Computed values

## loss of one H atom from adsorbed SiH$_{4}$ to the Mo(110) surface, leaving SiH$_{3}$* and H*, at a bromine precoverage of 6.2 atoms per nm², 1.12 nm² surface supercell
r²SCAN+rVV10//rev-vdW-DF2 results
remark: the same calculation in rev-vdW-DF2 missed its lab check on clean surfaces' barriers; the clean surface's value is doubtful
ΔΔE_TS (covered − clean, each vs. gas phase): 1.33 eV

## α-cristobalite SiO$_{2}$(101) surface with 4.9 single silanol groups/nm², reaction O-SiH3* + NH2 → O-SiH2* + NH3 (hydrogen abstraction by a radical; following O-H* + SiH3(NiPr2) → O-SiH3* + HNiPr2; the grafted Si is bonded to one O of the surface), 1.63 nm² surface cell
transition-state theory on HSE06-D3(BJ)//r²SCAN+rVV10 with a ωB97M-V cluster correction results
remark: not checked against measurements; depends by tenths of an eV on whether the radical is hydrogen-bonded; depends on whether the radical takes a hydrogen bond
log10 of the pseudo-first-order rate constant (s⁻¹) for reaction of a free site with the gas at 1 Torr and 100 °C: 2.4
log10 of the pseudo-first-order rate constant (s⁻¹) for reaction of a free site with the gas at 1 Torr and 200 °C: 2.3
log10 of the pseudo-first-order rate constant (s⁻¹) for reaction of a free site with the gas at 1 Torr and 300 °C: 2.2
log10 of the pseudo-first-order rate constant (s⁻¹) for reaction of a free site with the gas at 1 Torr and 400 °C: 2.2
log_10 k(100 °C) for barrier crossing by the adsorbed reactant (k in s⁻¹): 6.6
log_10 k(200 °C) for barrier crossing by the adsorbed reactant (k in s⁻¹): 7.5